Computed values

Zr$_{4}$In$_{2}$BN (P-3m1, no. 164)
functional: r²SCAN
B 2p PDOS per atom integrated over occupied states: 2.5
barycentre of the filled part of the B 2p band referenced to the Fermi energy: -1.55 eV
N 2p PDOS per atom integrated over occupied states: 4.0
barycentre of the filled part of the N 2p band referenced to the Fermi energy: -5.29 eV

C$_{28}$H$_{46}$Pb (P-1, no. 2)
functional: r2SCAN+rVV10
Pb 6s PDOS per atom integrated over occupied states: 2.0
occupied Pb 6s band center relative to the valence band maximum: -6.43 eV
Pb 6p PDOS per atom integrated over occupied states: 1.3
occupied Pb 6p band center relative to the valence band maximum: -1.79 eV
C 2p PDOS per atom integrated over occupied states: 3.2
occupied C 2p band center relative to the valence band maximum: -5.48 eV